Simulation summary

We ran DFT-r2SCAN on orthorhombic DyMnGe (space group #62) and found that its V<sub>zz</sub> at the Mn nucleus is 1.57 ×10²¹ V/m², its EFG asymmetry parameter η at the Mn site is 0.74, its abs(C<sub>Q</sub>) for Mn is 12.5 MHz, its highest ν<sub>NQR</sub>(Mn) is 3.46 MHz, its V<sub>zz</sub> at the Ge nucleus is 5.28 ×10²¹ V/m² and its EFG asymmetry parameter η at the Ge site is 0.22. When tetragonal Ba<sub>3</sub>VO<sub>5</sub> (space group #140) is calculated with r²SCAN+U, the average vanadium spin moment with its induced spin polarisation included is 1 μ_B. We ran DFT-r2SCAN on tetragonal ErAu<sub>4</sub> (space group #87) and found that its E<sub>f</sub> is -0.66 eV per atom. When tetragonal La<sub>2</sub>Rh<sub>4</sub>SnGe<sub>3</sub> (space group #115) is calculated with DFT-r2SCAN, the G is 46.2 GPa, the Young's modulus E is 125 GPa, the Poisson's ratio ν is 0.35, the crystallographic density D<sub>x</sub> is 8.82 g cm⁻³, the hydrostatic bulk modulus is 135 GPa and the universal elastic anisotropy index is 0.21. We ran DFT-r2SCAN on cubic Sc<sub>4</sub>RhIn (space group #216) and found that its E<sub>f</sub> is -0.59 eV per atom. We ran DFT-r2SCAN on La3CuSnS7 (space group P63) and found that its Bader volume averaged over La sites is 20.9 Å³, its Bader volume averaged over Cu sites is 13.7 Å³, its Bader volume averaged over Sn sites is 16.8 Å³ and its Bader volume averaged over S sites is 27.2 Å³. When monoclinic Ti<sub>2</sub>NiAs (space group #11) is calculated with DFT-r2SCAN, the N_3d(E<sub>F</sub>) of Ti in states/(eV·Ti atom) is 1.00, the N_3d(E<sub>F</sub>) of Ni in states/(eV·Ni atom) is 0.43, the N_4s(E<sub>F</sub>) of As in states/(eV·As atom) is 0.007 and the N_4p(E<sub>F</sub>) of As in states/(eV·As atom) is 0.068. When trigonal BaMgPd<sub>2</sub>Zn<sub>2</sub> (space group #164) is calculated with DFT-r2SCAN, the mean atomic volume is 21.5 A^3/atom. We ran DFT-r2SCAN on LaAu2F8 (space group I422) and found that its V<sub>zz</sub> at the La nucleus is 4.29 ×10²¹ V/m², its EFG asymmetry parameter η at the La site is 0.00, its abs(C<sub>Q</sub>) for La is 21.4 MHz, its highest ν<sub>NQR</sub>(La) is 4.58 MHz, its V<sub>zz</sub> at the F nucleus is 16.9 ×10²¹ V/m² and its EFG asymmetry parameter η at the F site is 0.08. When monoclinic PtAuZn (space group #10) is calculated with DFT-r2SCAN, the N(E<sub>F</sub>) is 0.22 per eV per atom. When triclinic SrIn<sub>2</sub>CrF<sub>8</sub> (space group #2) is calculated with r²SCAN+U shifted to the HSE06 gap, the RI at 589 nm (vibration direction 4° from a) is 1.63, the principal refractive index at 589 nm approximately along b* is 1.64 and the n at 589 nm along the indicatrix axis 3° from the crystallographic c axis is 1.81. We ran DFT-r2SCAN on orthorhombic NiPt<sub>5</sub>Zn<sub>2</sub> (space group #55) and found that its absolute local spin moment on Ni including SOC is 0.92 μ_B.